At the EAM (force field) level, Al₃Cu₂PtZr₃ (No. 189) (remark: doubtful: it relaxed to a cell whose proportions differ from the given one's by over 8%) shows a C44 of 31.52 GPa, a ν (Hill average) of 0.412, a polycrystalline longitudinal sound velocity of 4.389 km s⁻¹, a v_t (polycrystal) of 1.696 km s⁻¹ and a θ_D^el of 221.8 K.
At the r²SCAN level, Cs2SrMg2S4 (C2/m) shows a total (electronic + ionic) dielectric constant of 8.1.
According to AM05, Al₃FeTiZr (No. 160) has a magnetization M of 0.25 μ_B/atom.
According to HSEsol, EuZn3In (I4mm) (remark: without LO-TO splitting) has a maximum zone-center phonon frequency (no LO-TO splitting) of 177 1/cm.
According to rVV10, NbTaGe (No. 107) (fixed TaNbSn cell) has a calculated bandgap of 0.00 eV.
According to r²SCAN, SnNbBa₂O₆ (No. 123) has a calculated bandgap of 0.00 eV.
At the GGA-PBEsol level, Al₇Ti (No. 225) shows an atomic volume of 15.9 Å^3/atom.
According to PET-MAD-S 1.6 (machine-learned potential), PdRb₂F₂Cl₂ (No. 25) (remark: without LO-TO splitting) has a maximum zone-center phonon frequency (no LO-TO splitting) of 438 1/cm.
According to DFT-LDA, AlYN₂ (No. 12) has an electron band mass of 0.35 m_0.
At the TM level, Al₂Cu₂PtIrHf₂ (No. 115) shows an average DOS within approximately ±0.2 eV of the Fermi level of 0.496 states/eV per atom.
According to TM, MnPt (No. 123) has a magnetization M of 0.00 μ_B/atom.
According to r²SCAN, YTlTe₂ (No. 160) has a calculated bandgap of 0.90 eV.
At the DFT-LDA level, NiRh₂Sb (No. 139) (remark: doubtful: it includes the strain energy of another functional's geometry) shows a ΔE_f of -0.22 eV/atom.
According to MS0, CaK₂IBr₃ (No. 8) (+2% [010] uniaxial strain) has a calculated bandgap of 4.49 eV.
At the HSE level, SnSe (Cmc21) (remark: doubtful: it includes the strain energy of another functional's geometry) shows a ΔE_f of -0.43 eV/atom. As measured, SnSe (Pnma) has a formation enthalpy of -88.7 kJ/mol, or -0.46 eV/atom (298.15 K).
At the r²SCAN level, ZrRb₂F₄Cl₂ (No. 12) shows a crystal density of 3.348 g/cm^3, a mean nearest-neighbour distance of 2.312 Å, a cell parameter along the b axis of 6.305 Å, a c of 5.204 Å, a ∠(a, c) of the conventional cell of 93.78 deg and an average distance from the Zr site to its 4 nearest neighbors of 1.997 Å.
At the r²SCAN level, InCaN (No. 129) shows a crystal density of 5.120 g/cm^3, a mean nearest-neighbour distance of 2.164 Å, a unit cell dimension a of 3.657 Å, a c of 8.193 Å and an average distance from the Ca site to its 5 nearest neighbors of 2.544 Å.
According to PET-MAD-S 1.6 (machine-learned potential), CuNb₂ (No. 11) (fixed V₂Cu cell) (remark: without LO-TO splitting) has a maximum zone-center phonon frequency (no LO-TO splitting) of 357 1/cm.
At the r²SCAN level, MgBaSe₂ (No. 63) (fixed BaMgS₂ cell) shows a mean nearest-neighbour distance of 2.639 Å and an average distance from the Se site to its 2 nearest neighbors of 2.467 Å.
According to rVV10, carbon tet (No. 121) has an atomic volume of 24.0 Å^3/atom.
According to GGA-PBEsol, Sn₃TiS₈ (No. 166) has an electron band mass of 0.58 m_0.
According to GGA-PBEsol, NiPtSi (No. 156) (+3.6% [1-100] uniaxial strain) has an electron-phonon coupling parameter of 0.284 and an electron mean free path (EMFP) at 300 K of 9.702 nm.
At the r²SCAN level, ordered TiTaSi₀.₂₅Ge₀.₇₅ (No. 38) (remark: without LO-TO splitting) shows a maximum zone-center phonon frequency (no LO-TO splitting) of 368 1/cm.
According to r²SCAN, HfRu2Ge (Fm-3m) has an atomic volume of 15.0 Å^3/atom.